First-principles data

low quartz (SiO₂), H-H pair (Hᵢ–Hᵢ), charge -1, spin 1/2, about C2 symmetry, nucleus: O with 2 Si at 1.60 to 1.63 Å, 2.78 Å from the atom with the most spin, mean of 2 alike
functional: DD-PBE0 on HSE06 geometries
remark: this charge is never the stable one
isotropic ¹⁷O hyperfine coupling a: -2.19 MHz
axial ¹⁷O hyperfine coupling b (A∥ = a + 2b): -1.24 MHz
quadrupole coupling eQVzz/h of ¹⁷O: -5.57 MHz
net spin on the atom (in its Voronoi cell): 0.008 electrons

4H-SiC, substitutional Mn on the Si site, 4H polytype, charge -1, spin 2, on the quasi-cubic site of Si, about Cs symmetry, nucleus: Mn with 4 C at 2.01 to 2.04 Å, part of the defect and with the most spin
functional: r2SCAN on HSE06 geometries
remark: transition-metal guests' couplings missed their lab check; the orbital term is left out, and may be large
isotropic ⁵⁵Mn hyperfine coupling a: -39.7 MHz
axial ⁵⁵Mn hyperfine coupling b (A∥ = a + 2b): -19.1 MHz

amorphous Al₂O₃ film surface with an areal OH density of 7.2/nm², reaction O-H* + MoO2Cl2 → O-MoO2Cl* + HCl at a full inhibitor layer of methanethiol (bound by MeSH + OH* → CH3S* + H2O; 4.5 per nm²), less one molecule per cell,, 1.11 nm² supercell
functional: optB88-vdW//r2SCAN+rVV10
remark: not checked against measurements; one patch of a glass that a learned potential made; the slab has a lower form
reaction energy (from the separated reactants to the adsorbed products): -0.86 eV

gas-phase reaction GaCl2I → GaCl2 + I
functional: ωB97M(2)//PBE0-D3(BJ)
remark: not checked against measurements
bond dissociation enthalpy at 298 K: 284.5 kJ/mol

bare Mo(110), reaction MoO2Cl2 → MoO2Cl2* (between the inhibitors) at a full inhibitor layer of butanoic acid (bound by nPrCOOH → C4H7O* + O* + ½ H2; 3.9 per nm²), 1.54 nm² cell
functional: r2SCAN+rVV10
remark: not checked against measurements; a lower path may exist; the inhibitors move aside, over an unknown barrier; the top may be a constrained point on the way into the layer
transition-state energy (relative to the separated reactants): -0.36 eV
activation barrier (from the adsorbed state): 1.06 eV

amorphous InGaZnO4 (cooled at 270 K/ps), O atom (neighbours Ga at 1.91 Å (which has 4 O), Zn at 1.94 Å (3 O), Zn at 2.02 Å (3 O), Zn at 2.21 Å (6 O); 3.03 Å from the defect) at an O vacancy (charge 0; the missing O was bonded to 1 In, 1 Ga and 2 Zn; nearest metals Ga at 1.5 Å, In at 1.9 Å, Zn at 2.2 Å, Zn at 2.5 Å and In at 3.5 Å), 1 eV broadening, energy scale calibrated to ZnO's measured peak
functional: LAK with a full core hole on r2SCAN geometries
remark: such values missed their lab check; a learned potential made the glass
onset of the O K-edge absorption (where the cross-section reaches 0.25 Mb): 532.08 eV
centroid of the O K-edge absorption (over 528 to 548 eV): 538.42 eV
peak energy of the O K-edge absorption (1st of 3 peaks): 533.2 eV
peak energy of the O K-edge absorption (2nd of 3 peaks): 535.8 eV
peak energy of the O K-edge absorption (3rd of 3 peaks): 537.6 eV

perovskite SrTiO₃ supercell of 8 formula units with 1 Ti replaced by In and 1 H added interstitially, most stable configuration found, fully relaxed, P1 symmetry, pseudocubic a ≤ b ≤ c
functional: r2SCAN+rVV10
remark: not checked against measurements
lattice constant a: 3.882 Å
lattice constant b: 3.917 Å
lattice constant c: 4.019 Å
volume per formula unit: 61.11 Å³
mean bond angle at the anions that join octahedra: 167.6 degrees
largest deviation of a cell angle from 90°: 0.1 degrees

bare cubic TaN(100), distorted, Cl atom (bonded to Ta of the surface) of reacted SiH2Cl2 (split into ClH2Si (on Ta) and Cl (on Ta)), coverage 0.65 per nm²
functional: r2SCAN ΔSCF on r2SCAN+rVV10 geometries
remark: not checked against measurements; the thin slab distorts; the surface is metastable, as it has a lower form; the slab is probably too thin, so it may be 0.4 eV off; other products may be lower
core-level Cl 2p3/2 binding-energy shift (relative to Cl bonded to Si in gaseous SiH2Cl2, after adding the adsorbate-free surface's work function): -4.72 eV
initial-state part of the Cl 2p3/2 shift (relative to Cl bonded to Si in gaseous SiH2Cl2, after adding the adsorbate-free surface's work function): -2.04 eV
final-state (screening) part of the Cl 2p3/2 shift (relative to Cl bonded to Si in gaseous SiH2Cl2, after adding the adsorbate-free surface's work function): -2.68 eV

Cu(111) (clean) vs. a-SiO₂ (4.1 OH nm⁻²), initial uptake of trichloro(cyclopentadienyl)hafnium after the inhibitor acetylacetone (enol) (100 Pa; a full layer wherever it stays), under 10 Pa of precursor
functional: transition-state theory on r2SCAN+rVV10 (no better than guessing on published processes)
remark: this method missed its lab check on sticking probabilities; first steps on ideal surfaces, not a film's selectivity; one patch of a glass that a learned potential made; the slab has a lower form; this approach missed its lab check on selectivity; uptake on Cu(111) is rough; uptake on SiO2 may be too low
log10 of the uptake rate on Cu(111) over that on SiO2 (150 °C): -4.1
log10 of the uptake rate on Cu(111) over that on SiO2 (250 °C): -3.1
log10 of the uptake rate on Cu(111) over that on SiO2 (350 °C): -3.4

Al(CH₃)₂Cl adsorbed on the Al-terminated (001) face of θ-CuAl₂ after chlorine preadsorption to 8.2 atoms per nm², surface cell area 1.46 nm²
functional: RPBE//rev-vdW-DF2
remark: the same calculation in rev-vdW-DF2 missed its lab check on clean surfaces; the surface itself rearranges
adsorption energy (negative if bound): 0.29 eV

gas-phase reaction PMe2(NMe2) → PMe2 + NMe2
functional: PBE0-D3(BJ)
P-N distance to the leaving ligand in the reactant: 1.705 Å
total Wiberg-Mayer bond order to the leaving ligand: 0.93
relaxed force constant of the bond that breaks: 345 N/m
Bader charge on the leaving ligand in the reactant: -0.70 e
electronic dissociation energy to unrelaxed fragments: 294 kJ/mol

the reaction CN* → C* + N* on Mo/N-terminated β-Mo2N(001)
functional: r2SCAN+rVV10//rev-vdW-DF2
remark: the same calculation in rev-vdW-DF2 missed its lab check; a lower path, on which other bonds change too, may exist
activation barrier from the adsorbed reactant: 2.00 eV